Computed values

Formula  Case  Theory  Remark  ⁶⁷Zn NQCC (C_Q) [MHz]  Quadrupole asymmetry parameter η
amorphous In-Ga-Zn oxide (In:Ga:Zn = 1:4:1)  Zn atom (with a share of the trapped electrons; neighbours O at 1.98, 2.00 and 2.12 Å; nearest metal Ga at 2.47 Å; 1.71 Å from the defect) at an O vacancy (charge 0; the missing O was bonded to 1 In, 2 Ga and 1 Zn; nearest metals Ga at 1.5 Å, Zn at 1.7 Å, Ga at 2.3 Å, In at 2.3 Å and Ga at 3.5 Å)  HSE06 on r2SCAN geometries  such values missed their lab check; a learned potential made the glass  14.9  0.87